Simulation summary

When WCl6 adsorbed on the clean TiN(100) surface (adsorbed without dissociation, 0.86/nm²) is calculated with vdW-DF2 (remark: at best metastable, as a reacted form is lower in r2SCAN+rVV10), the shortest Cl_ads–Ti_surf bond distance is 2.57 Å.

We ran r²SCAN+rVV10 on MoO2Cl2 adsorbed on bare anatase TiO2(101) (coverage 0.86 per nm², intact) (remark: partly dissociated, with a bond stretched by over 18%) and found that its shortest Cl_ads–Ti_surf bond distance is 2.46 Å, its shortest O_ads–Ti_surf bond distance is 2.17 Å, its shortest Mo_ads–O_surf bond distance is 1.91 Å, its largest adsorption-induced change in Mo-Cl bond length is 0.454 Å and its largest adsorption-induced change in Mo-O bond length is 0.073 Å.

When ClF3 adsorbed on bare TiSi2(001), Strukturbericht type C54 (coverage 0.64 per nm², reacted: split into Cl (on Ti) and 3 × F (on Ti), 3 Cl-F bonds opened) is calculated with optB88-vdW (remark: the thin slab distorts; the surface is metastable, as it has a lower form), the shortest Cl_ads–Ti_surf bond distance is 2.25 Å.